First-principles data

formula & space group & theory & result \\
\hline
Mo$_3$N$_4$ & Pnnm, orthorhombic & PBEsol & ΔH$_f$ -0.59 eV per atom \\
MnZrF$_6$·5H$_2$O & C2, monoclinic & PBEsol+U, of the electrons alone, at long wavelengths & birefringence δ 0.033; refr. index 1.542 \\